Task: estimate the SevenNet-0 (machine-learned potential) result for TiBiO3 in #221.
Answer: minimum optical phonon frequency ω_min at the Γ point (imaginary modes negative) -143.7 cm-1

Task: estimate the PBEsol result for Na2CdSiS4 in I-42m.
Answer: minimum optical phonon frequency ω_min at the Γ point (imaginary modes negative) 59.38 cm-1, ε_∞ (isotropic average) 4.353, long-wavelength index of refraction (isotropic average) 2.086 and Δn (n_e − n_o) -0.249